Computed values

With DFT-r2SCAN, we obtain for N in place of Ge or Si at the interface of C49-TiSi2(010) on Si0.5Ge0.5(001) (1.62×10¹⁴ per cm²) (remark: another sort of site lies lower; an idealized interface; this method failed its lab check) an energy at the Ge site in bulk Si0.5Ge0.5 relative to the main interface site of 2.50 eV, an energy difference, bulk interstitial in Si0.5Ge0.5 minus principal interface site of 1.76 eV, a relative energy (Ge-site substitution in the 6th Si0.5Ge0.5 atomic layer vs. main interfacial site) of 2.49 eV, an energy of the impurity replacing Si in the third atomic layer of Si0.5Ge0.5 with respect to the main interface site of 1.17 eV, an energy difference ΔE for Si-site substitution in the first Si0.5Ge0.5 atomic layer, measured from the main interface site of 0.60 eV and an energy difference ΔE for Ge-site substitution in the first Si0.5Ge0.5 atomic layer, measured from the main interface site of 0.48 eV.

Calculations on the hexagonal Mg(0001)/hexagonal MoS2(0001) interface with r²SCAN+rVV10 (remark: this method failed a lab check: work of separation) yield a separation work of 0.68 J/m2.

Calculations on the In(101)–single-layer MoSSe (Se side down) interface with r²SCAN+rVV10 yield an ideal work of separation (unrelaxed) of 0.434 J/m2, an interfacial spacing of 3.229 angstrom, a contact work function of 3.883 eV and a ΔE_vac on adding the sheet of 1.035 eV.

With r²SCAN with HSE06 band edges, we obtain for the crystalline HfMoN2/HfO2 interface, with 4.5 interfacial O atoms per nm² (remark: a learned potential made the glass; doubtful) a Schottky barrier Φp of 3.338 eV.

With r²SCAN+rVV10 with HSE06 band edges, we obtain for the WSi2(110)–single-layer SnS interface (remark: this method failed a lab check: a barrier's change between two contacts, against spectra) a Schottky barrier Φn of 0.80 eV and a Schottky barrier Φp of 1.338 eV.

With r²SCAN+rVV10, we obtain for Au(001) on A-type sesquioxide-type La2O3(0001) (remark: this method failed a lab check: a work of adhesion's change between two substrates) an ideal work of separation (W_sep) of 0.84 J/m2, a work of adhesion Wad (at most 2γ_metal) of 0.84 J/m2 and a θc of 113 degrees.

Calculations on the largely disordered Sr3Nb/HfO2 interface with DFT-r2SCAN (remark: a learned potential made the glass) yield a vacuum WF of the gate electrode with the dielectric removed of 2.704 eV and a work of separation W_sep without relaxation of 3.011 J/m2.

With a dielectric-dependent hybrid with spin–orbit coupling, we obtain for the KNbO3/Sr0.5Ca0.5ZrO3 heterojunction grown on Sr0.5Ca0.5ZrO3(001) (remark: this method failed a lab check: barrier for electrons) a conduction band offset (second layer relative to the first layer) of 2.540 eV.

Calculations on RuGa in contact with Ge(100) with DFT-r2SCAN yield an interfacial energy σ of 0.79 J/m2.

Calculations on Ir(001) on orthorhombic perovskite-type LaInO3(100) with r²SCAN+rVV10 (remark: this method failed a lab check: a work of adhesion's change between two substrates) yield an ideal work of separation (W_sep) of 2.43 J/m2, a work of adhesion Wad (at most 2γ_metal) of 2.43 J/m2 and a θc of 108 degrees.

Calculations on Ge/AlAs0.625P0.375 on GaAs0.9375P0.0625(110) with HSE06 with spin–orbit coupling (remark: this method failed a lab check: barrier for electrons) yield a conduction band offset (second layer relative to the first layer) of -0.111 eV.

Calculations on CuZn(110) on LaScO3(001) (orthorhombic perovskite structure) with r²SCAN+rVV10 with HSE06 band edges yield a Schottky barrier Φn of 2.43 eV.